r2SCAN predicts that one boron atom captured by a single vacancy in W (space group Pm-3n, #223) (lowest-energy W site, B coordinated by 8 W) has a vibrational energy ħω of B in the fixed host (lowest of three modes) of 31 meV, a vibrational energy ħω of B in the fixed host (middle of three modes) of 47 meV and a vibrational energy ħω of B in the fixed host (highest of three modes) of 58 meV.
r2SCAN predicts that interstitial B in TaSi2 (space group P6222) (most stable site, B next to 4 Si and 4 Ta) has a vibrational energy ħω of B in the fixed host (lowest of three modes) of 63 meV, a vibrational energy ħω of B in the fixed host (middle of three modes) of 76 meV and a vibrational energy ħω of B in the fixed host (highest of three modes) of 84 meV.